The reaction Br(g) → Br(surface) on initially bare Si0.5Ge0.5(100), with buckled dimers (p(2×2)), after adsorbing 8.2 Br per nm² (cell area 1.23 nm²) was studied in r2SCAN+rVV10 (remark: this method missed its lab check on metals; a rebuilt layer, which a real surface needn't reach; one random arrangement of the alloy), where its mean ΔE_rxn from zero up to this coverage equals -3.07 eV.
gaseous InC11H31OSi3, the monomer of In2(CH2SiMe3)4(OSiMe3)2 (CH2SiMe3 has SMILES C[Si](C)(C)[CH2-]) (from the crystal with space group P-1, 2 formula units per primitive cell) was studied in rev-vdW-DF2, where its permanent electric dipole moment (μ) equals 2.65 D.
The reaction [C5H14NSi]* + SiH(NMe2)3 → NMe2* + [C5H14NSi]SiH(NMe2)2* (SiH(NMe2)3 = tris(dimethylamino)silane) at a full inhibitor layer of (dimethylamino)trimethylsilane (bound by SiMe3(NMe2) → SiC5H14N* + ½ H2; 1.9 per nm²) on bare Ru(0001) (1.57 nm² cell, gas at 10 Pa) was studied in transition-state theory on r2SCAN+rVV10 (remark: not checked against measurements; from a constrained structure, not a true saddle; with estimated vibrations), where its log10(A / s⁻¹) for the reaction from the adsorbed state at 250 °C equals 10.4 and its log10[k(250 °C)/s⁻¹] for the adsorbed precursor state reacting equals -30.9.
Within r2SCAN+rVV10, the reaction O-H* + O-GaMe2* → (O)2GaMe* + CH4 (later ligand exchange; following O-H* + GaMe3 → O-GaMe2* + CH4; the grafted Ga is bonded to one O and one OH of the surface) on hydroxylated (111) surface of bixbyite-type In2O3, bearing 3.4 bridging OH groups per square nanometre (surface supercell of 1.78 nm²) (remark: not checked against measurements) is found to have a reaction energy including product desorption, at the best site found of 0.73 eV.
AlH(CH3)2* → AlH(CH3)* + CH3* on Al-terminated Al3Ta(110) was studied in optB88-vdW//rev-vdW-DF2 (remark: the same calculation in rev-vdW-DF2 missed its lab check), where its energy barrier for the surface reaction from the adsorbed initial state equals 0.53 eV and its TS energy vs. gas-phase reactant equals -1.12 eV.
Within r2SCAN+rVV10, the reaction [C2H3O2]* + HfCl4 → Cl* + [C2H3O2]HfCl3 at a full inhibitor layer of acetic acid (bound by AcOH + OH* → C2H3O2* + H2O; 3.4 per nm²) on a-SiO2 with an OH site density of 4.1 sites/nm² (supercell area of 1.45 nm²) (remark: an unconfirmed saddle; one patch of a glass that a learned potential made; the slab has a lower form) is found to have a Bader net atomic charge of the reacting Si at the saddle point of 3.31 e, a Bader net atomic charge of the reacting O at the saddle point of -1.36 e, a Bader net atomic charge of the reacting Hf at the saddle point of 2.53 e and a Bader net atomic charge of the reacting Cl at the saddle point of -0.66 e.
An indium–phosphorus divacancy (V_{In}–V_{P}) in cubic InP (space group F-43m, cubic) (charge +1, spin 1/2, about Cs symmetry, nucleus: In with 4 P at 2.54 to 2.57 Å, 2.56 Å from the atom with the most spin) was studied in DD-PBE0 on HSE06 geometries, where its local spin population from Voronoi analysis equals 0.002 electrons.
Within transition-state theory on ωB97M-V//r2SCAN+rVV10, tetrakis(dimethylamido)zirconium adsorbed on a-Al2O3 with an OH site density of 7.2 sites/nm² (1.11 nm² surface unit cell, gas-phase pressure of 10 Pa) (remark: not checked against measurements; crowded by its periodic images; includes a surface proton's move; one patch of a glass that a learned potential made; the slab has a lower form) is found to have a log10 of the equilibrium site occupancy (fraction of sites) by the intact molecule at 250 °C, neglecting reactions of 0.0.
the gas-phase ligand exchange Ru(C2H5)Cp(CO)2 + Si2H6 → RuHCp(CO)2 + CH3CH2SiH2SiH3 was studied in transition-state theory with Eckart tunneling on r2SCAN-D4//ωB97X-D3(BJ) (remark: not checked against measurements; part of the path wasn't followed, so the barrier may be higher), where its log10 k_HPL at 100 °C (k in cm³/molecule/s) equals -37.8, its log10 k_HPL at 200 °C (k in cm³/molecule/s) equals -33.0, its log10 k_HPL at 300 °C (k in cm³/molecule/s) equals -29.8 and its log10 k_HPL at 400 °C (k in cm³/molecule/s) equals -27.5.
H migration by the interstitial mechanism in wurtzite BeO (space group P63mc) (path: the lowest for long-range travel within one plane, charge -1) was studied in DFT (r2SCAN) (remark: not checked against measurements), where its lowest principal value of the elastic dipole difference, saddle point minus orientation-averaged ground state (positive = expansive) equals -0.5 eV, its middle eigenvalue of ΔP = P_saddle − ⟨P_ground state⟩, with ⟨ ⟩ the average over orientations (positive for lattice expansion) equals 1.9 eV and its ΔP_max, largest principal elastic dipole of the transition state after subtracting the orientation-averaged ground-state dipole (positive for dilatation of the crystal) equals 13.9 eV.
Zn(C2H5)2F(ads) → Zn(C2H5)F(ads) + C2H5(ads) on Ir(111) was studied in harmonic transition-state theory on RPBE//rev-vdW-DF2 (remark: no saddle, as the path falls straight to the products; a reactant or product has no intact minimum), where its log10 of the reverse reaction rate per site in s⁻¹ at unit coverages and 300 °C equals -0.2.
Within DFT (r2SCAN), an O atom (bonded to 2 In, 1 Ga and 1 Zn; 2.96 Å from the defect) at interstitial H (charge +1; as a hydroxyl; nearest metals In at 2.6 Å, Ga at 2.6 Å, In at 2.7 Å, Ga at 2.8 Å and In at 2.8 Å) in amorphous In-Ga-Zn oxide (In:Ga:Zn = 2:1:1) (remark: such values missed their lab check; a learned potential made the glass) is found to have a ¹⁷O C_Q of 2.64 MHz and an electric field gradient asymmetry parameter of 0.43.